{"formula": "HfO2 (001) (P42/nmc) (distorted by relaxation)/Ti (0001) (P63/mmc) interface", "xc": "r²SCAN+rVV10", "remark": "this method missed its lab check", "film material's bulk static relative permittivity normal to the interface": 16.9, "bulk electronic dielectric constant of the film material normal to the interface": 4.48}
{"formula": "SiO2 (101) (P41212)/WN (0001) (P-6m2) interface", "xc": "r²SCAN+rVV10", "remark": "this method missed its lab check", "film material's bulk static relative permittivity normal to the interface": 4.01, "bulk electronic dielectric constant of the film material normal to the interface": 2.25}
{"formula": "ZrO2 (001) (P42/nmc)/NiSi (001) (Pnma) interface", "xc": "r²SCAN+rVV10", "remark": "this method missed its lab check", "film material's bulk static relative permittivity normal to the interface": 18.1, "bulk electronic dielectric constant of the film material normal to the interface": 4.73}
{"formula": "MgAl2O4 (100) (Fd-3m)/TiN (100) (Fm-3m) interface", "xc": "r²SCAN+rVV10", "remark": "this method missed its lab check", "film material's bulk static relative permittivity normal to the interface": 7.88, "bulk electronic dielectric constant of the film material normal to the interface": 2.94}
{"formula": "TiO2 (101) (P42/mnm)/Pd (111) (Fm-3m) interface", "xc": "r²SCAN+rVV10", "remark": "this method missed its lab check", "film material's bulk static relative permittivity normal to the interface": 476, "bulk electronic dielectric constant of the film material normal to the interface": 7.46}
{"formula": "CaZrO3 (100) (Pnma)/Mo (110) (Im-3m) interface", "xc": "r²SCAN+rVV10", "remark": "this method missed its lab check", "film material's bulk static relative permittivity normal to the interface": 28.4, "bulk electronic dielectric constant of the film material normal to the interface": 4.32}
{"formula": "TiO2 (112) (I41/amd)/1L-WS2 interface", "xc": "r²SCAN+rVV10", "remark": "this method missed its lab check", "film material's bulk static relative permittivity normal to the interface": 50.9, "bulk electronic dielectric constant of the film material normal to the interface": 6.07}
{"formula": "Mg(OH)2 (0001) (P-3m1)/Fe (110) (Im-3m) interface", "xc": "r²SCAN+rVV10", "remark": "this method missed its lab check", "film material's bulk static relative permittivity normal to the interface": 4.10, "bulk electronic dielectric constant of the film material normal to the interface": 2.56}
{"formula": "Ga2O3 (0001) (R-3c)/Mo (111) (Im-3m) interface", "xc": "r²SCAN+rVV10", "remark": "this method missed its lab check", "film material's bulk static relative permittivity normal to the interface": 17.9, "bulk electronic dielectric constant of the film material normal to the interface": 3.95}
{"formula": "HfO2 (11-1) (P21/c)/TiN (100) (Fm-3m) interface", "xc": "r²SCAN+rVV10", "remark": "this method missed its lab check", "film material's bulk static relative permittivity normal to the interface": 16.7, "bulk electronic dielectric constant of the film material normal to the interface": 4.52}
{"formula": "LaOBr (001) (P4/nmm)/TiC (100) (Fm-3m) interface", "xc": "r²SCAN+rVV10", "remark": "this method missed its lab check", "film material's bulk static relative permittivity normal to the interface": 11.1, "bulk electronic dielectric constant of the film material normal to the interface": 4.27}
{"formula": "R-3c LaAlO3(11-20), distorted by relaxation, on Fm-3m CoSi2(110)", "xc": "r²SCAN+rVV10", "remark": "this method missed its lab check", "film material's bulk static relative permittivity normal to the interface": 24.9, "bulk electronic dielectric constant of the film material normal to the interface": 4.45}